Hf2CoP [P21/m] by PBEsol -> atomic volume 16 Å3/atom
Zr2RhAu3 [P4/mmm] by r2SCAN -> formation enthalpy -0.5 eV/atom
Nb3Ge [P42/n], (130) surface by r2SCAN -> vacuum work function 3.9 eV
Zn12Ti23SiO60 [Cm], spin-paired calculation by r2SCAN -> atomic volume 13 Å3/atom
brownmillerite Sr2In2O5(010) slab by r2SCAN+rVV10 (remark: may be polar) -> surface formation energy 1.8 J/m2
zinc-blende GaP [F-43m] by r2SCAN+rVV10 -> theoretical density 4.16 g cm⁻³, cohesive energy per atom 3.80 eV/atom; vs experimental value: density 4.138 g/cm³ (zinc blende), cohesive energy 3.69 eV per atom (sphalerite, 298 K, atomization enthalpy, mass spectroscopy)
Pd14AgSb [P4/mmm] by BEEF-vdW -> theoretical density 11.01 g cm⁻³, energy above the lowest-energy combination of other phases 0 meV atom⁻¹, DOS at the Fermi level 1.35 per eV per atom
Nd3GaO6 [Cmc21] by HSE06 (remark: 4f levels left out) -> calculated band gap 5.3 eV
Cu3BS4 [I-42m], neutral Cu vacancy by r2SCAN -> net magnetic moment of the vacancy supercell relative to the pristine supercell 0.00 Bohr magnetons
LuI3 [P63/mmc] by r2SCAN+rVV10 -> net spin moment 0.0 μ_B/atom
Ga3AsTe2Se [Cm], Si on As's site by r2SCAN+rVV10, against HSE06's band edges -> acceptor level above the VBM 0.14 eV, trap depth of the deepest defect level, relative to the nearest band edge 0.14 eV
Ti32Ge8Si24B [Cm], spin-paired calculation by r2SCAN -> atomic volume 15 Å3/atom
Lu2Ge2O7 [C2/m] by LDA -> formation enthalpy -2.9 eV/atom
K6PtSb2(01-12) slab [R-3m] by r2SCAN+rVV10 (remark: perhaps lowered by a distortion) -> surface formation energy 0.3 J/m2
CuIn3Sb2Te2 [P-4m2] by r2SCAN+rVV10 -> formation enthalpy -0.3 eV/atom
BiSb3Te3 [R3m] by r2SCAN+rVV10 -> atomic volume 33 Å3/atom
BiScS2 [P21/m], (100) surface by r2SCAN -> vacuum work function 4.5 eV
Y4AlN3 [P63/mmc] by r2SCAN -> elongation of the equilibrium crystal habit 1.09, flatness of the crystal's equilibrium form 1, Wulff-shape surface energy Σγ_hkl A_hkl/ΣA_hkl 1.48 J/m2, ΔE_f (5 nm particle) -1.311 eV/atom, Wulff crystal sphericity 0.95
YTa(AsO4)2(SO4) [Cc] by r2SCAN -> atomic volume 16 Å3/atom
ScGa7N8 [Cm] by r2SCAN+rVV10 -> net spin moment 0.0 μ_B/atom
2H-MoSe2 by rev-vdW-DF2 -> theoretical density 6.85 g cm⁻³, energy above the lowest-energy combination of other phases -266 meV atom⁻¹; vs experimental value: density 6.9 g/cm³ (hexagonal, 298 K)
CrBrCl2 [C2/m] by r2SCAN+rVV10 -> interlayer sliding barrier 1.61 meV/Å^2, interlayer sliding barrier (at the harder gap if there are two) 1.61 meV/Å^2
Sr4Ni [Cmcm] by r2SCAN+rVV10 -> net spin moment 0.0 μ_B/atom
LaAlGe2O7 [P21/c] by r2SCAN -> clamped-ion permittivity ε_∞ computed with the r2SCAN functional 3.45
Hg2GeTe4 [I-4] by r2SCAN+rVV10 -> theoretical density 7.15 g cm⁻³, energy above the lowest-energy combination of other phases -15 meV atom⁻¹, cohesive energy per atom 2.33 eV/atom
Hf2Ge [I4/mcm] by r2SCAN+rVV10 -> G 105 GPa, E-modulus 254 GPa
Mn2Fe21B6(111) slab [Fm-3m] by RPBE -> adsorption energy of atomic hydrogen at the GGA-RPBE level -0.56 eV, E_ads of CH3 (RPBE) 0.57 eV, ΔE_H* − ΔE_CH3* from RPBE -1.13 eV
Mg2(PO4)Cl [Pna21] by r2SCAN+rVV10 -> formation enthalpy -2.8 eV/atom
Mg2InSbN4 [Pmn21] by r2SCANh -> calculated band gap 2.2 eV
Cs3K(10-11) slab [P63/mmc] by r2SCAN+rVV10 -> vacuum work function 2.0 eV
AuSeO3 [P-1], start: r²SCAN by GW (G0W0@r2SCAN) -> calculated band gap 3.1 eV
AgAlSnSe4 [I-4] by r2SCAN+rVV10 -> bulk modulus 35 GPa